Simulation summary

formula	system	functional	remark	thermochemical threshold energy at 0 K [eV]
gas-phase dissociative ionization e⁻ + Hf(NMe2)(OH)3 → Hf(OH)3 + NMe2⁺ + 2 e⁻	-	ωB97M-V//ωB97X-D3(BJ)	not checked against measurements; a ground state's spin is unsure; the ion is taken intact, though it has a lower isomer	12.79
gas-phase dissociative electron attachment e⁻ + Hthd → (CH3)3CCCHC(O)C(CH3)3⁻ + OH	parent molecule: 2,2,6,6-tetramethyl-3,5-heptanedione (enol)	r2SCAN-D4//ωB97X-D3(BJ)	not checked against measurements	3.71